Calculated properties

Crystal  Space group  System  Theory  Remark  Result
gas-phase dissociative ionization e⁻ + ZnMe2 → ZnMe⁺ + CH3 + 2 e⁻  -  -  B2GP-PLYP-D3(BJ)//ωB97X-D3(BJ)  not checked against measurements  thermochemical threshold energy at 0 K 10.31 eV
interstitially incorporated H close to where an amorphous HfO₂ film meets a single layer of MoS₂  -  0.3 Å into the monolayer MoS2 from interface 1, bonded to 1 O at charge +1, bonded to 1 Hf at charge -1  TASK  one site in one model; a metastable level in HSE06; its depth differs with its charge; the same calculation in HSE06 missed its lab check  transition level above valence band of monolayer MoS2 (0/-1) 1.28 eV
Cu₂O(100) with 5.6 bridging OH/nm² (model of native copper oxide)  -  reaction [C4H9S]* + Ru(tmm)(CO)3 → [C4H9S]Ru(tmm)(CO)2* + CO (Ru(tmm)(CO)3 = tricarbonyl(trimethylenemethane)ruthenium) at a full inhibitor layer of butanethiol (bound by BuSH + OH* → C4H9S* + H2O; 5.6 per nm²), 1.43 nm² of surface per supercell  optB88-vdW//r2SCAN+rVV10  not checked against measurements; from a constrained structure, not a true saddle  transition-state energy (relative to the separated reactants) 6.01 eV; activation barrier (from the adsorbed state) 6.51 eV
α-cristobalite SiO₂(101) surface with 4.9 Cl atoms per nm²  -  recoil ejection of Cl from the surface, T = 0 K, cell area A = 1.63 nm², outward recoil ⊥ surface, outermost Cl bound to 1 surface Si  HSE06 on r2SCAN geometries  not checked against measurements  frozen-atom removal energy (to take neutral Cl far away with every atom frozen) 5.00 eV
amorphous InGaZnO4 (cooled at 3 K/ps)  -  O atom (bonded to 2 In and 2 Zn; 3.71 Å from the defect) at interstitial H (charge -1; as H on metal; nearest metals In at 1.7 Å, Zn at 2.5 Å, Ga at 2.7 Å, Ga at 2.7 Å and Ga at 3.6 Å)  r2SCAN  not checked against measurements; a learned potential made the glass; usually not the lowest form at this charge; includes a lasting rearrangement of the glass; without the cell's charged background, about 0.2 eV higher per unit of positive charge; with the core hole its sign may differ  initial-state O 1s binding-energy shift (relative to its element's mean in the defect-free film) -0.19 eV; initial-state O 1s binding-energy shift (relative to the same atom without the defect) 0.07 eV
bare (111) face of copper  -  reaction [C5H9O2]* + Hf(NMe2)4 → NMe2* + [C5H9O2]Hf(NMe2)3* (Hf(NMe2)4 = tetrakis(dimethylamido)hafnium) at a full inhibitor layer of pivalic acid (bound by tBuCOOH → C5H9O2* + ½ H2; 3.4 per nm²), 1.48 nm² periodic slab, gas held at 10 Pa  transition-state theory on optB88-vdW//r2SCAN+rVV10  not checked against measurements; from a constrained structure, not a true saddle; with estimated vibrations  log10 of the rate constant of the reaction from the adsorbed state in s⁻¹ (250 °C) -11.9
Si(100)-(2×1), with one H on each dimer atom  -  Al atom (in AlCl2; bonded to 2 Cl, and to Si of the surface) of the adsorbed product of the step Si-H* + AlCl3 → Si-AlCl2* + HCl, coverage 0.85 per nm²  HSE06 ΔSCF on r2SCAN+rVV10 geometries  not checked against measurements; the product may have lower forms  core-level Al 2p3/2 binding-energy shift (relative to Al bonded to 3 Cl in gaseous AlCl3) -3.22 eV
TiN(100) (clean surface)  -  reaction EtOH → C2H5O* + H* (by C-H scission, with the H going to the surface's N; EtOH = ethanol), 1.16 nm² periodic slab, gas held at 10 Pa  transition-state theory on r2SCAN+rVV10  this method missed its lab check on sticking probabilities; the product can fall back, so it assumes a further step that takes 1 s; with estimated vibrations  log10 of the net rate per site in s⁻¹, ignoring competing reactions (150 °C) -14.4; log10 of the net rate per site in s⁻¹, ignoring competing reactions (250 °C) -14.1; log10 of the net rate per site in s⁻¹, ignoring competing reactions (350 °C) -13.8; log10 of the net rate per site in s⁻¹, ignoring competing reactions (450 °C) -13.6
W2NiP3  C2/m  r2SCAN structure, axes b < c < a  r2SCAN + Boltzmann transport with a constant mean free path  this method missed its lab check; the bands' parts of the mean Hall coefficient nearly cancel, so unequal scattering could change even its sign  ordinary weak-field Hall coefficient at 295 K (negative if electron-like) (averaged over directions) 1.28 ×10⁻¹⁰ m³/C
a-HfO₂ with a surface OH coverage of 6.7 per nm²  -  reaction O-H* + HfCl4 → O-HfCl3* + HCl at a full inhibitor layer of acetylacetone (enol) (bound by Hacac + OH* → C5H7O2* + H2O; 3.3 per nm²), 1.19 nm² periodic slab, gas held at 10 Pa  transition-state theory on r2SCAN+rVV10  not checked against measurements; from a constrained structure, not a true saddle; one patch of a glass that a learned potential made; the top may be a constrained point on the way into the layer; with estimated vibrations  log10 of the prefactor of the reaction from the adsorbed state in s⁻¹ (250 °C) 13.1; log10 of the rate constant of the reaction from the adsorbed state in s⁻¹ (250 °C) 6.9
gaseous WO2  -  name: tungsten dioxide  CCSD(T)//ωB97X-D3(BJ)  not checked against measurements  vertical ionization energy 8.68 eV; adiabatic ionization energy 8.68 eV; vertical electron affinity 1.87 eV
gas-phase reaction WOCl4 + SiH4 → W(O)HCl3 + SiH3Cl  -  -  ωB97M(2)//PBE0-D3(BJ)  not checked against measurements  activation enthalpy at 298 K (one step, from separated reactants) 77.8 kJ/mol
(110) surface of germanium with every outermost atom terminated by a single hydrogen atom  -  etch step (*Ge)(*GeH)2GeH + HBr(g) → (*Ge)(*GeH)2GeBr + H2(g) (HBr replacing H), simulation box with 1.36 nm² in-plane area  r2SCAN+rVV10  -  zero-point correction to the activation barrier (from the adsorbed state) -0.02 eV; zero-point correction to the transition-state energy (relative to the separated reactants) 0.00 eV; zero-point correction to the adsorption energy before reaction 0.02 eV; zero-point correction to the reaction energy (from the separated reactants to the separated products) -0.07 eV
gas-phase reaction MoH2Cp2 + Si(OH)2(OSiH3)2 → MoH(OSi(OH)(OSiH3)2)Cp2 + H2  -  second reactant: a molecular model of a geminal silanol; surface modeled: silica  transition-state theory with Eckart tunneling on ωB97M-V//ωB97X-D3(BJ)  not checked against measurements  log10 of the reaction probability per collision (100 °C, high-pressure limit) -27.8; log10 of the reaction probability per collision (200 °C, high-pressure limit) -23.4; log10 of the reaction probability per collision (300 °C, high-pressure limit) -20.5; log10 of the reaction probability per collision (400 °C, high-pressure limit) -18.4
reaction Ir(EtCp)(chd)* → Ir(cyclo[CH2CHCHCHCHCH])(EtCp)* + H* on Ir(211)  -  chd: 1,3-cyclohexadiene  rev-vdW-DF2  DFT didn't follow the whole path  C-H distance in the transition state (breaking bond) 1.14 Å; magnitude of the transition state's imaginary frequency (rigid slab) 97 cm-1; net Bader charge on the adsorbate in the transition state -0.12 e; zero-point correction to the forward barrier -0.01 eV
2H-molybdenum(IV) telluride  P6₃/mmc  P_Te defect, μi = μi(pure element) for every species  r2SCAN+rVV10 with HSE06 band edges  not checked against measurements  formation energy with Fermi level in mid gap 0.51 eV; most stable charge with Fermi level in mid gap -1 e
Ga_Mo in Mo₃Si(110) (Si-terminated, site depth 1.5 Å)  -  structural relaxation displaces gallium from the site  rev-vdW-DF2  this method missed its lab check on pure metals  substitution energy (Ga taken from gaseous GaH3 minus 3/2 H2, Mo returned to solid Mo) -0.87 eV; segregation energy (from the like site 4.1 Å deep, negative if this site is favored) -0.86 eV
amorphous In-Ga-Zn-O (In:Ga:Zn = 3:1:2)  -  In atom (with a share of the trapped electrons; neighbours O at 2.11, 2.13 and 2.17 Å; nearest metal In at 2.80 Å; 3.19 Å from the defect) at an O vacancy holding one H (charge -1; as H on metal; the missing O was bonded to 1 In, 1 Ga and 2 Zn; nearest metals Zn at 1.9 Å, Ga at 1.9 Å, Zn at 2.4 Å, In at 3.2 Å and Ga at 3.4 Å)  LAK on r2SCAN geometries  such values missed their lab check, which had only other elements; a learned potential made the glass; it may ionize in a larger cell; metals trap two of the electrons, and in HSE06 such forms are almost never as stable as charge +1  quadrupole coupling C_Q of ¹¹⁵In 354 MHz; field-gradient asymmetry η 0.21
neutral Br atom interacting with a neutral Ba atom in vacuum  -  lowest electronic state found, relative to the separated-atom limit  scalar-relativistic LDA  not checked against measurements  interaction energy (0.7 Å apart) 944.9 eV; interaction energy (0.8 Å apart) 572.1 eV; interaction energy (0.9 Å apart) 362.7 eV; interaction energy (1 Å apart) 240.6 eV; interaction energy (1.1 Å apart) 164.3 eV; interaction energy (1.2 Å apart) 113.2 eV
4H-carborundum  P6₃mc  Pt_C defect, polytype 4H, cubic (k) C site, charge state +2, N_def = 1E20 cm^-3, carrier scattering of phonons omitted  PBEsol (partly with r2SCAN force constants) + T-matrix and Boltzmann transport  the same calculation in r2SCAN missed its lab check on dopants that give free carriers; the defect's scattering is probably a little low; from a small supercell, whose images affect the defect strongly  lattice thermal conductivity at 300 K (perpendicular to c) 114 W/(m K); lattice thermal conductivity at 300 K (along c) 97.4 W/(m K)
a-InGaO (In:Ga = 2:1)  -  In atom (neighbours O at 2.08, 2.10, 2.16, 2.32 and 2.33 Å; nearest metal In at 3.21 Å; 2.06 Å from the defect) at an O vacancy (charge +1; the missing O was bonded to 3 In; nearest metals In at 1.9 Å, In at 2.1 Å, In at 2.3 Å, In at 3.4 Å and In at 3.4 Å)  HSE06 on r2SCAN geometries  not checked against measurements; a learned potential made the glass; this method's Ga and In couplings were 30 to 70% too small in two measured radicals; the isotropic part lacks core polarization; this form is never the stable one in HSE06  isotropic ¹¹⁵In hyperfine coupling 668 MHz; principal ¹¹⁵In hyperfine value (smallest in size) 635 MHz; principal ¹¹⁵In hyperfine value (middle in size) 638 MHz; principal ¹¹⁵In hyperfine value (largest in size) 731 MHz
gaseous Ag(dmp)  -  dmp: 3-dimethylaminopropyl  PBE0-D3(BJ)  -  Ag-C distance (centre to ligand) 2.126 Å; Ag-N distance (centre to ligand) 2.732 Å; intrinsic atomic orbital charge on the central Ag 0.33 e; Bader charge on the central Ag 0.22 e
CHCHCHCC* → CHCHCH* + C2* on Al-terminated RuAl(100)  -  -  optB88-vdW//rev-vdW-DF2  not checked against measurements  reaction energy (each species adsorbed separately) 0.24 eV
lead zirconate titanate 50/50  R3m  Bi_Pb defect, Wyckoff 3a site, 9-fold coordinated by O, mean neighbour distance 2.77 Å  r2SCAN with HSE06 band edges + a polaron self-interaction correction  a lower state may be missing; a charge may not be stable; such peaks were too low in GaN; this method missed its lab check on levels  emission peak if radiative (hole capture at charge 0) 2.55 eV
gas-phase reaction Al(CH3CH(CH2)CH3)2(EtCp) → Al(CH3CH(CH2)CH3)(EtCp) + CH3CH(CH2)CH3  -  -  ωB97M(2)//PBE0-D3(BJ)  not checked against measurements  reaction enthalpy at 298 K 316.9 kJ/mol
strontium-doped wurtzite ZnO (33.3% of cation sites)  -  cell relaxed to zero stress, single Zn₃₂Sr₁₆O₄₈ SQS, all units switched together via the layered hexagonal phase  r2SCAN+rVV10  -  volume per cation site (at the transition state) 27.73 Å³; c/a ratio (at the transition state) 1.345; theoretical band gap (at the transition state) 1.83 eV
hexagonal niobium diboride  -  crystal structure from r2SCAN  LAK + Boltzmann transport with a constant mean free path  the same calculation in r2SCAN missed its lab check  ordinary weak-field Hall coefficient at 295 K (negative if electron-like) (field along a) -1.41 ×10⁻¹⁰ m³/C; ordinary weak-field Hall coefficient at 295 K (negative if electron-like) (field along c) -0.764 ×10⁻¹⁰ m³/C; ordinary weak-field Hall coefficient at 295 K (negative if electron-like) (averaged over directions) -1.20 ×10⁻¹⁰ m³/C
Re on Ta's site in amorphous Ta4N5  -  mean over sites  r2SCAN  not checked against measurements; a learned potential made the glass  substitution energy (against bulk Re and bulk Ta) 2.55 eV
amorphous Ga-Zn oxide (Ga:Zn = 2:1)  -  O atom (bonded to 2 Ga and 1 Zn at 1.87 to 1.91 Å), defect-free, quenched sample 2  LAK on r2SCAN geometries  such values missed their lab check; a learned potential made the glass  quadrupole coupling C_Q of ¹⁷O 4.91 MHz
amorphous SiOC (9 at.% C, no H, modeled as Si₄₂C₁₀O₆₄)  -  reaction Si-O + H2O → Si-OH + H-O of one molecule with one Si-O bond, one representative site, d(Si–O) = 1.63 Å, ∠Si–O–Si = 134°, attacked Si bound to 4 O, leaving O to 2 Si  transition-state theory on r2SCAN+rVV10  not checked against measurements; the glass is a bond-switching model; the attacked bond doesn't fully break; no tunnelling or back reaction  log10 of the prefactor in s⁻¹ (including the zero-point term, 900 °C) 13.1
the midpoint of the slip by 1/6[11-2] on (111) in a random fcc Ag0.917Cu0.083 alloy  -  without segregation  PBEsol on r2SCAN geometries  not checked against measurements  generalized stacking fault energy 113 mJ/m²
cobalt monoaluminide  Pm-3m  unsupported 0.8-nm-thick nanosheet with (110) faces, made, thickness: 4 atomic layers, adsorbate: H (ordered, top side only), coverage: 8.9 atoms/nm²  PBEsol  this method missed its lab check on elements' work functions  work function (mean of the top and bottom faces) 4.82 eV